{"compound": "cubic diamond (carbon)", "system": "Au_C, charge +2, spin 1/2, about C3v symmetry, nucleus: C with 3 C at 1.48 to 1.51 Å and 1 Au at 1.90 Å, 3.16 Å from the atom with the most spin, mean of 3 alike", "method": "DD-PBE0 on HSE06 geometries", "isotropic ¹³C hyperfine coupling constant [MHz]": 3.08, "axial component b of the carbon-13 hyperfine tensor (A∥ = a + 2b) [MHz]": 5.23, "local spin population from Voronoi analysis [electrons]": 0.041}
{"compound": "β-silicon carbide", "system": "Si_i, 3C polytype, charge +2, spin 1, about C3v symmetry, nucleus: C with 4 Si at 1.82 to 1.90 Å, 3.66 Å from the atom with the most spin, mean of 9 alike", "method": "PBEsol on HSE06 geometries", "remark": "the ground state is unsure; the cell is far too small for this state", "isotropic ¹³C hyperfine coupling constant [MHz]": 12.1, "axial component b of the carbon-13 hyperfine tensor (A∥ = a + 2b) [MHz]": 0.03, "local spin population from Voronoi analysis [electrons]": 0.008}